First-principles data

Ta incorporated on the Pt sublattice (TaPt) in fluorite-type PtSn$_2$ (1 in 8) was studied in DFT (LDA) (remark: doubtful), where its substitution energy E$_{sub}$ equals 2.75 eV.
Within DFT-PBEsol, Zr substituting for V (site 1 of 2) in V5MoSi2 in P-4m2 (1 in 20) is found to have a substitution energy E$_{sub}$ of 1.41 eV.
P incorporated on the S sublattice (PS) (next to 2 Hf and 1 Sb) in a sheet of Hf1 S4 Sb1 (1 in 24) was studied in DFT-PBEsol, where its substitution energy E$_{sub}$ equals 2.19 eV.
Se incorporated on the Te sublattice (SeTe) in As1 Sc2 Te1 in No. 166 (1 in 7) was studied in DFT-PBEsol, where its substitution energy E$_{sub}$ equals -0.77 eV.
Within PET-OMat-S (machine-learned potential), Sb incorporated on the Sn sublattice (SbSn) in O6 Sn1 Sr4 in No. 167 (1 in 4) is found to have a substitution energy E$_{sub}$ of 0.61 eV.
Ge substituting for P (site 1 of 3) in In6N2P3As in P3m1 (1 in 9) was studied in DFT-r2SCAN, where its substitution energy E$_{sub}$ equals 1.62 eV.
Within DFT-HSE06, Ta incorporated on the Ti sublattice (TaTi) (12-fold site) in C1 Ga2 Ti6 in No. 123 (1 in 24) (remark: doubtful: it includes the strain energy of another functional's geometry) is found to have a substitution energy E$_{sub}$ of 0.18 eV.
Within DFT-r2SCAN, S incorporated on the Se sublattice (SSe) in Sc2 Se1 in No. 194 (1 in 8) is found to have a substitution energy E$_{sub}$ of -0.57 eV.
Within r²SCAN+D3(BJ), P incorporated on the Si sublattice (PSi) in Sc2 Si1 Te1 in No. 166 (1 in 7) is found to have a substitution energy E$_{sub}$ of -2.28 eV.
Within DFT-r2SCAN, Cu incorporated on the Hg sublattice (CuHg) (site 4 of 4) in Hg7 S1 Te6 in No. 119 (1 in 14) is found to have a substitution energy E$_{sub}$ of 0.42 eV.
H incorporated on the O sublattice (HO) (site 3 of 6) in δ′-SrSiO$_3$ (1 in 24) was studied in DFT-r2SCAN, where its substitution energy E$_{sub}$ equals 6.97 eV.
Bi incorporated on the Ge sublattice (BiGe) in Ge1 O4 Zn2 in No. 141 (1 in 4) was studied in DFT-PBEsol, where its substitution energy E$_{sub}$ equals 2.84 eV.